Simulation summary

YScCu in I4mm, no. 107, neutral Y_Cu center, 27-atom cell
functional: DFT (r2SCAN)
largest shift of a host atom: 0.485 Å

MnFe8Pt2Pd in Pm, no. 6, neutral Mn_Fe center (site 2 of 5), 24-atom cell
functional: DFT (PBEsol)
remark: not the ground state; doubtful: the cells may differ in a second way, such as a distortion that only some of them made, so their differences needn't come from the stated change
largest shift of a host atom: 0.190 Å

Ca4Sn3GeN8 in R-3m, no. 166, neutral He_i center, 32-atom cell
functional: DFT (r2SCAN)
largest shift of a host atom: 0.126 Å

BaOsFeO6 in P312, neutral Os interstitial, 27-atom cell
functional: DFT (r2SCAN)
remark: doubtful
largest shift of a host atom: 0.766 Å

I in Cmcm, no. 63, neutral I_i center, 32-atom cell
functional: r2SCAN+D3(BJ)
largest shift of a host atom: 1.831 Å

Pb8S7Se in Cmmm, no. 65, neutral Pb_i center, 32-atom cell
functional: DFT (PBEsol)
largest shift of a host atom: 1.405 Å

Ti5Nb3C4 in Cm, neutral B interstitial, 24-atom cell
functional: DFT (r2SCAN)
largest shift of a host atom: 0.056 Å

Ge3Si2 in I4_1/amd, no. 141, neutral H_i center, 30-atom cell
functional: DFT (r2SCAN)
largest shift of a host atom: 0.444 Å

Au3In4Sn2 in I-4m2, no. 119, neutral C_i center, 45-atom cell
functional: DFT (r2SCAN)
largest shift of a host atom: 0.564 Å

LaAuSi in P6_3/mmc, no. 194, neutral La_i center, 24-atom cell
functional: DFT (r2SCAN)
largest shift of a host atom: 0.930 Å

CaPbTi2O6 in Amm2, no. 38, neutral O_i center, 40-atom cell
functional: DFT (PBEsol)
largest shift of a host atom: 0.775 Å

V15Ru in Pm-3m, no. 221, neutral C_i center, 32-atom cell
functional: DFT (r2SCAN)
largest shift of a host atom: 0.441 Å

CsLaPbF6 in P3, neutral Li interstitial, 27-atom cell
functional: DFT (r2SCAN)
largest shift of a host atom: 1.113 Å

Sr3Zn3Al in P-1, no. 2, neutral V_Zn center (next to 2 Zn), 28-atom cell
functional: DFT (r2SCAN)
largest shift of a host atom: 0.238 Å

Pd3Se8 in R-3, neutral O interstitial, 44-atom cell
functional: DFT (r2SCAN)
largest shift of a host atom: 0.271 Å

ScMnAsO in P4/nmm, no. 129, neutral Sc_i center, 32-atom cell
functional: DFT (r2SCAN)
largest shift of a host atom: 1.425 Å